Simulation summary

SrSiN2 in Cmce; DFT (PBEsol); formation energy per atom: -1.30 eV atom⁻¹
rhombohedral ordered BiSbS₀.₅Te₂.₅ in No. 160; optB88-vdW (remark: doubtful: it includes the strain energy of another functional's geometry); formation energy per atom: -0.20 eV atom⁻¹
rhombohedral ordered PbSi₁.₅Ge₂.₅ in No. 160; HSE06 hybrid DFT (remark: doubtful: it includes the strain energy of another functional's geometry); formation energy per atom: 0.22 eV atom⁻¹
Ti2Sn in P63/mmc; HSE06 hybrid DFT; formation energy per atom: -0.38 eV atom⁻¹
Sr2IrNi in R3m; DFT-LDA (remark: doubtful: it includes the strain energy of another functional's geometry); formation energy per atom: -0.18 eV atom⁻¹
khatyrkite (Al₂Cu); TM; formation energy per atom: -0.14 eV atom⁻¹ [observed: formation enthalpy -9.75 kcal/mol (298 K)]
InGa3P2Sb2 in Amm2; TPSS (remark: doubtful: it includes the strain energy of another functional's geometry); formation energy per atom: -0.15 eV atom⁻¹
cubic Al1 Ge1 W6 in No. 200; r²SCAN+rVV10; formation energy per atom: 0.02 eV atom⁻¹
tetragonal I4 Mg1 Na2 in No. 139; PET-MAD-S 1.6 (machine-learned potential); formation energy per atom: -1.36 eV atom⁻¹
CaYRh2 in P4/mmm; DFT-LDA; formation energy per atom: -0.60 eV atom⁻¹
rhombohedral ordered Ga₀.₆Al₀.₄P₀.₄Sb₀.₆ in No. 160; HSE06 hybrid DFT; formation energy per atom: -0.36 eV atom⁻¹
monoclinic ordered Cs₀.₂₅Rb₀.₇₅PbBr₃ in No. 6; r2SCAN meta-GGA; formation energy per atom: -1.59 eV atom⁻¹
rhombohedral C1 Ge2 Pb2 Sn3 in No. 160; SCAN+rVV10 (remark: doubtful: it includes the strain energy of another functional's geometry); formation energy per atom: 0.48 eV atom⁻¹
CsSnFBr2 in P21/m; HSE06 hybrid DFT; formation energy per atom: -1.76 eV atom⁻¹
cubic Ba6 Se8 Zr1 in No. 225; PET-OMAD-S+D3(BJ) (machine-learned potential); formation energy per atom: -1.87 eV atom⁻¹
orthorhombic Mo1 Pt1 Ru1 Ta1 in No. 40; SevenNet-0 (machine-learned potential); formation energy per atom: -0.33 eV atom⁻¹